First-principles data

a mean-field microkinetic model on optB88-vdW//rev-vdW-DF2 (worse than guessing on published processes) predicts that thermal AB-cycle ALD of CoSi2 (A = CoCl2, B = SiH4) on Si-terminated CoSi2(111) (doses: 10 Pa for 2 s then 100 Pa for 10 s, with 5 s purges) (remark: this model missed its lab check; growth from the precursor alone may be false; some by-products' volatility is assumed; saturation is unsure, as dense layers rebuild the surface; self-limited growth; the amount may depend on the film's assumed reach) has a net growth per cycle (GPC) of Co at 200 °C of 21 atoms/nm² and a net growth per cycle (GPC) of Si at 200 °C of 42 atoms/nm². a mean-field microkinetic model on RPBE//rev-vdW-DF2 (worse than guessing on published processes) gives thermal CoSi ALD with the precursor [Co(acac)3] pulsed before the co-reactant SiH2Cl2 on the mixed Co–Si termination of CoSi(100) (doses: 10 Pa for 2 s then 100 Pa for 10 s, with 5 s purges, acac: acetylacetonate) (remark: this model missed its lab check; the model has no sink for the precursor's carbon, so any that stays limits growth; some by-products' volatility is assumed; no growth of CoSi; that may be false, as this functional puts deposition too far uphill) a net growth per cycle (GPC) of Co at 400 °C of 0.00 atoms/nm² and a net growth per cycle (GPC) of Si at 400 °C of 0.00 atoms/nm².